DFT results

crystal; method; remark; energy barrier to migration [eV]; trap binding energy [eV]
H dissolved in Pd with a vacancy fraction of 10 ppm under +0.8 GPa at T = 140 °C; DFT (PBE); positive pressure is hydrostatic tension; 0.244; 0.147